| Crystal | Symmetry | System | Method | Remark | Formation energy relative to the most stable Cl site in the extreme Al-rich limit, where a native defect has zero formation energy [eV] | Formation energy relative to the most stable Cl site in the extreme Mo-rich limit, where a native defect has zero formation energy [eV] | E_f − E_f,min for Cl sites at mid-range chemical potentials [eV] |
|---|---|---|---|---|---|---|---|
| Al8Mo3 | C2/m | off-center Cl on Mo's site, the 4i Mo site, cell with β = 101° | r²SCAN | not checked against measurements; may not be converged with the cell's size | 0.00 | 1.29 | 0.00 |